Simulation summary

| compound | system | method | remark | reaction energy (electronic) [eV] | reaction free energy at 200 °C with each gas at 1 bar [eV] | reaction free energy at 300 °C with each gas at 1 bar [eV] | reaction free energy at 400 °C with each gas at 1 bar [eV] |
|---|---|---|---|---|---|---|---|
| reaction Ni(CH2CHCH2)Cp(g) + 2 SiH4(g) → NiSi2(s) + CpH(g) + 3/2 C2H2(g) + 9/2 H2(g) | - | r2SCAN+rVV10//rev-vdW-DF2 | this method missed its lab check, putting depositions too far uphill | 1.79 | -0.92 | -1.42 | -1.92 |
| reaction 4 Ni2Al3(s) + [Al(N(CH3)2)3]2(g) → 8 NiAl(s) + 6 AlN(s) + 3 C(s) + 9 CH4(g) | - | optB88-vdW//rev-vdW-DF2 | this method missed its lab check, putting depositions too far uphill | -17.19 | -22.74 | -23.72 | -24.68 |
| the reaction 5 Ti(CH3)2Cp2(g) + 13 SiH4(g) → Ti5Si3(s) + 10 cyclo[CH(SiH3)CHCHCHCH](g) + 5 C2H4(g) + 16 H2(g) | - | RPBE//rev-vdW-DF2 | this method missed its lab check, putting depositions too far uphill | 6.19 | -3.66 | -5.44 | -7.25 |
| reaction 3 MoO2Br2(g) + 4 SiH4(g) → Mo(s) + 2 MoOBr3(g) + 4 SiO(g) + 8 H2(g) | - | optB88-vdW//rev-vdW-DF2 | this method missed its lab check, putting depositions too far uphill | 5.77 | 0.99 | 0.08 | -0.85 |
| reaction [Al(N(CH3)2)3]2(g) + 1/2 [RhCl(CO)2]2(g) → RhAl(s) + Al(N(CH3)2)2Cl(g) + 4 CH3NCH2(g) + 2 CO(g) + 2 H2(g) | - | RPBE//rev-vdW-DF2 | this method missed its lab check, putting depositions too far uphill | 3.99 | -2.48 | -3.64 | -4.80 |
| reaction TiCpCl3(g) + 7/4 Si2H6(g) → TiSi2(s) + CpH(g) + 3/2 SiCl2(g) + 19/4 H2(g) | - | rev-vdW-DF2 | this method missed its lab check, putting depositions too far uphill | 2.29 | -0.44 | -0.95 | -1.47 |
| reaction Ni(EtCp)2(g) → Ni(s) + 19/2 C(s) + 9/2 CH4(g) | - | optB88-vdW//rev-vdW-DF2 | this method missed its lab check, putting depositions too far uphill | -5.90 | -7.95 | -8.33 | -8.68 |
| reaction Rh(hfac)(CO)2(g) + 10/3 O3(g) + 5/2 H2(g) → Rh(s) + 7 CO2(g) + 6 HF(g) | hfac: hexafluoroacetylacetonate | optB88-vdW//rev-vdW-DF2 | this method missed its lab check, putting depositions too far uphill | -28.87 | -32.78 | -33.66 | -34.53 |
| deposition of CoSi2(s) from Co(CO)4(g) and 6 SiH2I2(g), releasing 4 SiHI3(g), 4 CO(g) and 4 H2(g) | - | RPBE//rev-vdW-DF2 | this method missed its lab check, putting depositions too far uphill | 1.07 | -1.78 | -2.31 | -2.85 |
| the reaction Hf(N(CH3)2)4(g) + SiH3Cl(g) → HfSi(s) + 4 CH3NCH2(g) + 3 H2(g) + HCl(g) | - | RPBE//rev-vdW-DF2 | this method missed its lab check, putting depositions too far uphill | 4.86 | 0.35 | -0.45 | -1.25 |
| reaction 3/2 ScCp2Cl(g) → Sc(s) + 1/2 ScCl3(g) + 15/2 C2H2(g) | - | optB88-vdW//rev-vdW-DF2 | this method missed its lab check, putting depositions too far uphill | 19.75 | 13.71 | 12.60 | 11.48 |
| reaction Sc(MeCp)3(g) + SiH2Cl2(g) → ScSi(s) + 3 cyclo[C(CH2)CHCHCHCH](g) + 3/2 H2(g) + 2 HCl(g) | - | RPBE//rev-vdW-DF2 | this method missed its lab check, putting depositions too far uphill | 5.89 | 2.37 | 1.74 | 1.12 |
| reaction Ru(hfac)2(CO)2(g) + SiH4(g) → Ru(s) + SiH3OC(CF3)(CHC(CF3)(O))(g) + Hhfac(g) + 2 CO(g) | Hhfac: hexafluoroacetylacetone (enol), hfac: hexafluoroacetylacetonate | RPBE//rev-vdW-DF2 | this method missed its lab check, putting depositions too far uphill | 1.35 | -0.52 | -0.90 | -1.28 |
| reaction 19 Mo2N(s) + Mo(N(CH3)2)4(g) → 8 Mo2C(s) + 23 MoN(s) + 12 H2(g) | - | r2SCAN+rVV10//rev-vdW-DF2 | this method missed its lab check, putting depositions too far uphill | -6.39 | -13.75 | -14.73 | -15.71 |
| reaction 3 Al(CH3CH(CH2)CH3)3(g) + Cu(acac)2(g) → CuAl(s) + 2 Al(CH3CH(CH2)CH3)2(acac)(g) + 5 CH3C(CH2)CH3(g) + 5/2 H2(g) | acac: acetylacetonate | r2SCAN+rVV10//rev-vdW-DF2 | this method missed its lab check, putting depositions too far uphill | -1.81 | -6.13 | -6.89 | -7.65 |
| reaction Pt(MeCp)(CH3)3(g) + 13 O2(g) → Pt(s) + 9 CO2(g) + 8 H2O(g) | - | rev-vdW-DF2 | this method missed its lab check, putting depositions too far uphill | -54.99 | -56.16 | -56.48 | -56.80 |
| the reaction Ni(EtCp)2(g) + SiH3CH3(g) → NiSi(s) + 2 cyclo[C(CHCH3)CHCHCHCH](g) + 1/2 C2H4(g) + 3 H2(g) | - | r2SCAN+rVV10//rev-vdW-DF2 | this method missed its lab check, putting depositions too far uphill | 1.96 | -0.62 | -1.06 | -1.52 |
| reaction Hf(N(CH3)2)3Cp(g) + 2 SiH4(g) → HfSi2(s) + 4 C2H4(g) + 3 HCN(g) + 6 H2(g) | - | rev-vdW-DF2 | this method missed its lab check, putting depositions too far uphill | 7.83 | 0.13 | -1.26 | -2.65 |
| reaction Co(iPr-amd)2(g) + 2 Al(CH3)3(g) → Co(s) + 2 Al(iPr-amd)(CH3)2(g) + 1/2 CH3CH2CH3(g) + 1/2 CH4(g) | iPr-amd: N,N'-diisopropylacetamidinate | rev-vdW-DF2 | this method missed its lab check, putting depositions too far uphill | -5.26 | -4.88 | -4.83 | -4.77 |
| the reaction MoI4(g) + 4/3 Si3H8(g) → MoSi2(s) + 2 SiI2(g) + 16/3 H2(g) | - | optB88-vdW//rev-vdW-DF2 | this method missed its lab check, putting depositions too far uphill | -0.61 | -3.44 | -3.97 | -4.50 |
| reaction Ru(acac)3(g) + 2 AlH(CH3)2(g) → RuAl(s) + AlH2(acac)(g) + 2 CHCCCH(g) + 4 CO(g) + 7 H2(g) + 2 CH4(g) | acac: acetylacetonate | optB88-vdW//rev-vdW-DF2 | this method missed its lab check, putting depositions too far uphill | 10.90 | 0.72 | -1.02 | -2.77 |
| reaction WOF4(g) + 3 H2(g) → W(s) + H2O(g) + 4 HF(g) | - | RPBE//rev-vdW-DF2 | this method missed its lab check, putting depositions too far uphill | 2.08 | 1.66 | 1.48 | 1.31 |
| the reaction ZrF4(g) + 2 Si2H6(g) → ZrSi2(s) + 2 SiF2(g) + 6 H2(g) | - | rev-vdW-DF2 | this method missed its lab check, putting depositions too far uphill | 1.54 | -1.36 | -1.90 | -2.45 |
| the reaction Ni(tmeda)Cl2(g) + 1/2 Si2H6(g) → Ni(s) + tmeda(g) + SiCl2(g) + 3/2 H2(g) | tmeda: tetramethylethylenediamine | r2SCAN+rVV10//rev-vdW-DF2 | this method missed its lab check, putting depositions too far uphill | 1.44 | -0.21 | -0.51 | -0.81 |